{"formula": "gaseous ZrEtCl3⁻", "case": "doublet, anion of: trichloro(ethyl)zirconium", "xc": "ωB97X-D3(BJ)", "zero point energy (ZPE) [eV]": 1.804}
{"formula": "gaseous S3", "case": "name: trisulfur", "xc": "ωB97X-D3(BJ)", "zero point energy (ZPE) [eV]": 0.096}
{"formula": "gaseous SiH2(thf)", "case": "name: dihydrido(tetrahydrofuran)silicon", "xc": "ωB97X-D3(BJ)", "zero point energy (ZPE) [eV]": 3.685}
{"formula": "gaseous SnMe3(NSi2H6)", "case": "name: (disilylamido)trimethyltin", "xc": "ωB97X-D3(BJ)", "zero point energy (ZPE) [eV]": 4.523}
{"formula": "gaseous Nb(NtBu)(NEt2)2⁻", "case": "singlet, anion of: (tert-butylimido)bis(diethylamido)niobium", "xc": "ωB97X-D3(BJ)", "zero point energy (ZPE) [eV]": 10.966}
{"formula": "gaseous Ca(OH)", "case": "name: hydroxocalcium", "xc": "ωB97X-D3(BJ)", "zero point energy (ZPE) [eV]": 0.335}
{"formula": "gaseous [(GaH3)2]⁻", "case": "doublet, rearranged, anion of: gallium trihydride dimer", "xc": "ωB97X-D3(BJ)", "zero point energy (ZPE) [eV]": 1.042, "lowest harmonic frequency [cm-1]": 122, "highest normal-mode frequency (harmonic) [cm-1]": 1870}
{"formula": "gaseous AlH(OiPr)⁻", "case": "singlet, anion of: hydrido(isopropoxo)aluminium", "xc": "ωB97X-D3(BJ)", "zero point energy (ZPE) [eV]": 2.795}
{"formula": "gaseous Zr(MeCp)2(OMe)⁺", "case": "singlet, cation of: methoxobis(methylcyclopentadienyl)zirconium", "xc": "ωB97X-D3(BJ)", "zero point energy (ZPE) [eV]": 7.308}
{"formula": "gaseous TaO(NH2)3⁺", "case": "doublet, cation of: triamidooxotantalum", "xc": "ωB97X-D3(BJ)", "zero point energy (ZPE) [eV]": 2.147}
{"formula": "gaseous RhH(CO)2⁻", "case": "doublet, anion of: dicarbonylhydridorhodium", "xc": "ωB97X-D3(BJ)", "zero point energy (ZPE) [eV]": 0.566, "lowest harmonic frequency [cm-1]": 73, "highest normal-mode frequency (harmonic) [cm-1]": 2023}
{"formula": "gaseous GaMe2(SiCl3)⁺", "case": "doublet, cation of: dimethyl(trichlorosilyl)gallium", "xc": "ωB97X-D3(BJ)", "zero point energy (ZPE) [eV]": 2.134}
{"formula": "gaseous ReO(NMe2)⁻", "case": "doublet, anion of: (dimethylamido)oxorhenium", "xc": "ωB97X-D3(BJ)", "zero point energy (ZPE) [eV]": 2.281}
{"formula": "gaseous InMe2(iPr)", "case": "name: isopropyldimethylindium", "xc": "ωB97X-D3(BJ)", "zero point energy (ZPE) [eV]": 4.451}
{"formula": "gaseous Mg(NEtMe)(OH)⁺", "case": "doublet, cation of: (ethylmethylamido)(hydroxo)magnesium", "xc": "ωB97X-D3(BJ)", "zero point energy (ZPE) [eV]": 3.307}
{"formula": "gaseous RuCpH(CO)2⁻", "case": "doublet, anion of: dicarbonyl(cyclopentadienyl)hydridoruthenium", "xc": "ωB97X-D3(BJ)", "remark": "the ion is at best metastable", "zero point energy (ZPE) [eV]": 2.937}
{"formula": "gaseous RhCp(CO)2⁻", "case": "doublet, anion of: dicarbonyl(cyclopentadienyl)rhodium", "xc": "ωB97X-D3(BJ)", "zero point energy (ZPE) [eV]": 2.623}
{"formula": "gaseous SiH2(NHtBu)⁻", "case": "singlet, anion of: (tert-butylamido)dihydridosilicon", "xc": "ωB97X-D3(BJ)", "zero point energy (ZPE) [eV]": 4.165}
{"formula": "gaseous ZrCpBr⁻", "case": "quartet, anion of: bromo(cyclopentadienyl)zirconium", "xc": "ωB97X-D3(BJ)", "remark": "a ground state's spin is unsure", "zero point energy (ZPE) [eV]": 2.265}
{"formula": "gaseous PH2(tBu)", "case": "name: (tert-butyl)phosphine", "xc": "ωB97X-D3(BJ)", "zero point energy (ZPE) [eV]": 3.823}
{"formula": "gaseous HOCl", "case": "name: hypochlorous acid", "xc": "ωB97X-D3(BJ)", "zero point energy (ZPE) [eV]": 0.366}
{"formula": "gaseous HfEt", "case": "name: ethylhafnium", "xc": "ωB97X-D3(BJ)", "zero point energy (ZPE) [eV]": 1.691, "lowest harmonic frequency [cm-1]": 5, "highest normal-mode frequency (harmonic) [cm-1]": 3102}
{"formula": "gaseous Cu(dmap)2⁺", "case": "singlet, cation of: bis(1-dimethylamino-2-propoxo)copper", "xc": "ωB97X-D3(BJ)", "zero point energy (ZPE) [eV]": 9.580}
{"formula": "gaseous CH3Cl", "case": "name: chloromethane", "xc": "ωB97X-D3(BJ)", "zero point energy (ZPE) [eV]": 1.037, "lowest harmonic frequency [cm-1]": 766, "highest normal-mode frequency (harmonic) [cm-1]": 3198}
{"formula": "gaseous AsO(OH)⁺", "case": "doublet, cation of: hydroxooxoarsenic", "xc": "ωB97X-D3(BJ)", "zero point energy (ZPE) [eV]": 0.432}
{"formula": "gaseous AlCl(OH)⁺", "case": "singlet, cation of: chloro(hydroxo)aluminium", "xc": "ωB97X-D3(BJ)", "zero point energy (ZPE) [eV]": 0.394, "lowest harmonic frequency [cm-1]": 132, "highest normal-mode frequency (harmonic) [cm-1]": 3986}
{"formula": "gaseous BMe2(OtBu)", "case": "name: (tert-butoxy)dimethylborane", "xc": "ωB97X-D3(BJ)", "zero point energy (ZPE) [eV]": 5.595}
{"formula": "gaseous GeMe(vinyl)⁻", "case": "doublet, anion of: methyl(vinyl)germanium", "xc": "ωB97X-D3(BJ)", "zero point energy (ZPE) [eV]": 2.076}
{"formula": "gaseous BH(NMe3)", "case": "name: hydrido(trimethylamine)boron", "xc": "ωB97X-D3(BJ)", "remark": "a ground state's spin is unsure", "zero point energy (ZPE) [eV]": 3.629}
{"formula": "gaseous i-Si4H10⁻", "case": "doublet, anion of: isotetrasilane", "xc": "ωB97X-D3(BJ)", "zero point energy (ZPE) [eV]": 2.191}
{"formula": "gaseous Ti(NEtMe)2⁺", "case": "doublet, rearranged, cation of: bis(ethylmethylamido)titanium", "xc": "ωB97X-D3(BJ)", "zero point energy (ZPE) [eV]": 6.038}
{"formula": "gaseous CHClBrI", "case": "name: bromochloroiodomethane", "xc": "ωB97X-D3(BJ)", "zero point energy (ZPE) [eV]": 0.513, "lowest harmonic frequency [cm-1]": 144, "highest normal-mode frequency (harmonic) [cm-1]": 3213}